Calculated properties

Compound  Space group  System  Theory  Remark  Result  lab value
trigonal Al2 In4 P1 Sb5  No. 156  -  revTPSS  -  ΔHf -0.02 eV/atom  -
monoclinic H2 Li1 O3 P1 S1  No. 8  -  r2SCAN50  -  calculated minimum vertical band gap 8.676 eV  -
orthorhombic PbO (lead oxide)  No. 62  -1% biaxial strain in the (100) plane  r2SCAN+rVV10  -  unit-cell parameter a 12.14 Å; unit-cell edge length b 3.460 Å; c 3.531 Å; crystallographic density Dx 9.995 g/cm^3; average distance from each atom to its closest neighbor 2.220 Å; minimum first-shell coordination distance d_min of Pb 2.220 Å  unstrained PbO (tetragonal, P4/nmm): density 9.43 g/cm³ (after shock compression)
cubic TiZrZn2 intermetallic  No. 225  -  DFT-HSE06  -  min. optical phonon freq. at Γ (imag. as negative) 170.5 cm-1  -
tetragonal LaTi5Al4 intermetallic  No. 123  -  PET-OMat-S (machine-learned potential)  without LO-TO splitting  maximum zone-center phonon frequency (no LO-TO splitting) 305 cm-1  -
rhombohedral TaHfC2 (tantalum hafnium carbide)  No. 160  -  DFT-HSE06  -  ΔHf -0.63 eV/atom  -
tetragonal HfZrAu2 intermetallic  No. 99  -  DFT-r2SCAN  -  DOS within ~0.2 eV of EF 0.488 states/eV per atom; Fermi-surface average of vF 4.816 10⁵ m/s; free-carrier plasma energy averaged over all directions 4.364 eV; ωp (basal plane) 4.641 eV; free-carrier plasma energy in the c direction 3.748 eV; directionally averaged resistivity–mean free path product 14.76 10⁻¹⁶ Ω m²  -
hexagonal MoP (molybdenum phosphide)  No. 194  -  DFT-HSE06  doubtful: it includes the strain energy of another functional's geometry  energy per atom referenced to the WC-type structure 69.27 meV per atom  -
rhombohedral In2Au3As5 (indium gold arsenide)  No. 160  -  MACE-MPA-0 (machine-learned potential)  -  bulk modulus B 55 GPa  -
cubic MgZrPdZn intermetallic  No. 216  -  DFT-PBEsol  -  ρ(300 K) 32.9 μΩ-cm  -
orthorhombic Ga2TaBiO8 (gallium tantalum bismuth oxide)  No. 65  on the lattice of Ga2TaSbO8  DFT-HSE06  -  calculated Eg 2.17 eV  -
hexagonal TiGaB (titanium gallium boride)  No. 187  -  DFT-r2SCAN  -  min. optical phonon freq. at Γ (imag. as negative) 79.73 cm-1  -
ScCu3Ga2O6  P-3m1  -  DFT-PBEsol  without LO-TO splitting  maximum zone-center phonon frequency (no LO-TO splitting) 744 cm-1  -
tetragonal Ga2 Po1 Se4  No. 87  -  DFT-PBEsol  -  min. optical phonon freq. at Γ (imag. as negative) 77.45 cm-1; ε∞ (isotropic average) 10.44; directionally averaged long-wavelength refractive index 3.231; double refraction (ne − no) -0.443  -
monoclinic Bi1 S2 Sb1 Te1  No. 8  -  rVV10  -  V/N 28.7 Å³/atom  -
cubic RhMn intermetallic  No. 221  -  SOGGA11  -  calculated Eg 0.00 eV  -
Cd2Sn2SSe3  P3m1  -  LAK  -  V/N 33.6 Å³/atom  -
trigonal Li1 Lu1 S1 Te1  No. 156  -  DFT-r2SCAN  -  min. optical phonon freq. at Γ (imag. as negative) 87.86 cm-1  -
monoclinic Ga6 In1 P4 Sb3  No. 8  -  DFT-r2SCAN  -  V/N 24.3 Å³/atom  -
Zn6SeTe5  P3m1  -  GLLB-SC  -  calculated Eg 1.30 eV  -
Ti4SiGe3  Cm  -  DFT (LDA)  -  ΔHf -0.71 eV/atom  -
tetragonal B2 La2 Ni1 Pd1 Rh4  No. 139  -  DFT-r2SCAN  -  V/N 15.3 Å³/atom  -
cubic Ge2 In2 Te7  No. 227  -  DFT-PBEsol  without LO-TO splitting  maximum zone-center phonon frequency (no LO-TO splitting) 159 cm-1  -
orthorhombic Hg2 Pb1 S3 Te1 Zn1  No. 25  -  DFT-PBEsol  -  ΔHf -0.31 eV/atom  -